{"formula": "AgScV2O7", "sg": "P21/c", "case": "(010) surface, slab: large", "xc": "the study of adsorption in HSE06 (starting from r2SCAN's structures)", "energy of adsorption of OH from the Heyd–Scuseria–Ernzerhof (HSE06) functional [eV]": 1.57}
{"formula": "(10-10) VTl3O4 surface", "sg": "P63", "case": "slab: large", "xc": "the study of adsorption in HSE06 (starting from r2SCAN's structures)", "energy of adsorption of OH from the Heyd–Scuseria–Ernzerhof (HSE06) functional [eV]": 1.95}
{"formula": "(101) Zn4Mg2La surface", "sg": "I4/mmm", "xc": "the study of adsorption in HSE06 (starting from r2SCAN's structures)", "energy of adsorption of OH from the Heyd–Scuseria–Ernzerhof (HSE06) functional [eV]": -1.55, "HSE06 adsorption energy of Cl [eV]": -2.18, "HSE06-calculated ΔE_Cl* − ΔE_OH* [eV]": -0.64}
{"formula": "(001) TiMn2O5 surface", "sg": "Cmcm", "case": "slab: large", "xc": "the study of adsorption in HSE06 (starting from r2SCAN's structures)", "energy of adsorption of OH from the Heyd–Scuseria–Ernzerhof (HSE06) functional [eV]": 1.56}
{"formula": "(010) wolframite-type TaScO4 surface", "case": "slab: large", "xc": "the study of adsorption in HSE06 (starting from r2SCAN's structures)", "energy of adsorption of OH from the Heyd–Scuseria–Ernzerhof (HSE06) functional [eV]": 2.09}
{"formula": "(010) orthorhombic TiLa2O5 surface", "case": "slab: large", "xc": "the study of adsorption in HSE06 (starting from r2SCAN's structures)", "energy of adsorption of OH from the Heyd–Scuseria–Ernzerhof (HSE06) functional [eV]": 2.01}
{"formula": "MnGaO3", "sg": "P-1", "case": "(1-10) surface", "xc": "the study of adsorption in HSE06 (starting from r2SCAN's structures)", "energy of adsorption of OH from the Heyd–Scuseria–Ernzerhof (HSE06) functional [eV]": 1.15}
{"formula": "(001) ZnGeMoO6 surface", "sg": "P-421m", "xc": "the study of adsorption in HSE06 (starting from r2SCAN's structures)", "energy of adsorption of OH from the Heyd–Scuseria–Ernzerhof (HSE06) functional [eV]": 3.00}
{"formula": "triclinic CuWO4", "sg": "P-1", "case": "(010) surface, slab: large", "xc": "the study of adsorption in HSE06 (starting from r2SCAN's structures)", "energy of adsorption of OH from the Heyd–Scuseria–Ernzerhof (HSE06) functional [eV]": 2.49}
{"formula": "(11-26) AgSbO3 surface", "sg": "R-3c", "case": "slab: large", "xc": "the study of adsorption in HSE06 (starting from r2SCAN's structures)", "energy of adsorption of OH from the Heyd–Scuseria–Ernzerhof (HSE06) functional [eV]": -0.01}
{"formula": "(110) β-CrAsO4 surface", "case": "slab: large", "xc": "the study of adsorption in HSE06 (starting from r2SCAN's structures)", "energy of adsorption of OH from the Heyd–Scuseria–Ernzerhof (HSE06) functional [eV]": 1.45}
{"formula": "(0001) Bi2Si3O9 surface", "sg": "P63/m", "case": "slab: large", "xc": "the study of adsorption in HSE06 (starting from r2SCAN's structures)", "energy of adsorption of OH from the Heyd–Scuseria–Ernzerhof (HSE06) functional [eV]": 2.61}
{"formula": "AlCrTi2Ta2O12", "sg": "Cmmm", "case": "(100) surface, slab: large", "xc": "the study of adsorption in HSE06 (starting from r2SCAN's structures)", "energy of adsorption of OH from the Heyd–Scuseria–Ernzerhof (HSE06) functional [eV]": 1.19}
{"formula": "(110) Ni5MgP2 surface", "sg": "Immm", "xc": "the study of adsorption in HSE06 (starting from r2SCAN's structures)", "energy of adsorption of OH from the Heyd–Scuseria–Ernzerhof (HSE06) functional [eV]": -1.03, "HSE06 adsorption energy of Cl [eV]": -1.79, "HSE06-calculated ΔE_Cl* − ΔE_OH* [eV]": -0.76}
{"formula": "(110) garnet-type Tm2Ca3Ge3O12 surface", "xc": "the study of adsorption in HSE06 (starting from r2SCAN's structures)", "energy of adsorption of OH from the Heyd–Scuseria–Ernzerhof (HSE06) functional [eV]": 0.37}
{"formula": "(0001) WLa6O12 surface", "sg": "R-3", "case": "slab: large", "xc": "the study of adsorption in HSE06 (starting from r2SCAN's structures)", "energy of adsorption of OH from the Heyd–Scuseria–Ernzerhof (HSE06) functional [eV]": 1.36}